r²SCAN predicts that Ir3 Ni1(112) [I4/mmm, no. 139] has a workfunction of 5.34 eV.
r2SCAN+rVV10 gives ordered Cd0.5Zn0.5SiP2 [I-4, no. 82] a crystallographic density Dx of 3.73 g cm⁻³, an energy relative to the most stable decomposition products of 13 meV/atom and an E_coh of 3.68 eV/atom.
r²SCAN gives Al1 Mo1 O7 V1 [Pnma, no. 62] a bulk modulus B0 of 88 GPa.
r²SCAN gives Ge1 Mg2 Rh1 [P6_3/mmc, no. 194] a particle elongation (Gibbs–Wulff construction) of 1, a flatness of the Wulff construction of 1.32, an area fraction of the dominant facet family in the Wulff shape of 29.9 %, an area-weighted mean surface energy from the Wulff construction of 1.15 J/m², an energy of formation for a particle 5 nanometres in size of -0.360 eV/atom and a sphericity of the Wulff shape of 0.94.
r2SCAN+rVV10 gives Ge1 Pt1 Te1 [P2_13, no. 198] a Debye-averaged speed of sound of 2.96 km/s, a maximum speed of sound in any direction of 4.93 km/s, a minimum sound velocity over all directions of 2.45 km/s, a polycrystalline acoustic impedance of 49.3 MRayl and a Cahill minimum thermal conductivity κ_min at 300 K of 0.69 W m⁻¹ K⁻¹.
r²SCAN predicts that Ag1 La1 S3 Sr1(100) [C2/m, no. 12] has an ionization energy of 4.66 eV.
r2SCAN+rVV10, against HSE06's band edges gives Cu on Cd's site in Cd7ZnTe8 [F-43m] an acceptor level above the VBM of 0.57 eV and a depth ΔE of the deepest defect level from the closer of Ec and Ev of 0.57 eV.
r²SCAN gives Al1 Pt4 Zn3 [I4/mmm, no. 139] a G of 81 GPa and an elastic modulus of 213 GPa.
r²SCAN predicts that In2 O7 Ti2 [Fd-3m, no. 227] has an ε_elec from r2SCAN of 6.13.
r²SCAN predicts that H1 K1 O9 Si3 Sr2 [P-1, no. 2] has a crystallographic density Dx of 3.37 g cm⁻³, an energy relative to the most stable decomposition products of 27 meV/atom and an E_coh of 5.79 eV/atom.
r²SCAN gives Bi1 La1 Mg4 O8 [P222_1, no. 17] (NM calculation) a calculated direct band gap of 1.44 eV.
r2SCAN+rVV10 gives V1 Zn6(331) [Fm-3m, no. 225] an E_surf of 1.42 J/m².
r²SCAN gives Al8 Fe4 Y1 [I4/mmm, no. 139] a particle elongation (Gibbs–Wulff construction) of 1.04, a flatness of the Wulff construction of 1, an area fraction of the dominant facet family in the Wulff shape of 31 %, an area-weighted mean surface energy from the Wulff construction of 1.81 J/m², an energy of formation for a particle 5 nanometres in size of -0.173 eV/atom and a sphericity of the Wulff shape of 0.96.
r2SCAN+U predicts that Ni2 O7 V2(10-1) [P2_1/c, no. 14] has an E_surf of 0.75 J/m².
r2SCAN+rVV10 predicts that Cs2Na2As [R-3m] has a magnetic moment of 0.00 μ_B/atom.
r²SCAN predicts that Gd3InSi [I4/mcm] has a heat of formation of -0.64 eV/atom.
r2SCAN+rVV10 predicts that Pd1 Y3 [Pnma, no. 62] has a cell volume per atom of 27.9 Å³ per atom.
r²SCAN predicts that Ta3O2 [P4/mmm] has a calculated energy gap of 0.00 eV.
r2SCAN+U predicts that B1 Mn2 O4 [P2_1/c, no. 14] has a crystallographic density Dx of 4.25 g cm⁻³ and an energy relative to the most stable decomposition products of -9 meV/atom.
r²SCAN gives Al3 Hf2 Ni1(02-21) [R-3m, no. 166] (remark: on (02−21), C next to Al, Hf and Ni, O to Al and Hf) a r2SCAN energy of CO fragments coadsorbed on neighboring sites of -4.36 eV.
r2SCAN+rVV10 gives Mg2 S3 Zn1 [Cmc2_1, no. 36] a G of 24 GPa and an elastic modulus of 63 GPa.
r2SCAN, against HSE06's band edges predicts that interstitial F in Y3Ga5O12 [Ia-3d] has a donor level below the CBM of 3.03 eV, a depth ΔE of the deepest defect level from the closer of Ec and Ev of 2.32 eV and an acceptor level above the VBM of 2.32 eV.
GGA-PBEsol gives As1 Cu1 Te1 [Pnma, no. 62] a bulk modulus B0 of 62 GPa.
r²SCAN predicts that oxygen at an interstitial site in N3 Sc2 Ti2 [C2/m, no. 12] has an interstitial oxygen binding energy of 5.23 eV, a volume occupied by a single inserted O atom of -1.7 Å3 and a change in total magnetization of the cell upon insertion of one O atom of 0.00 Bohr magnetons.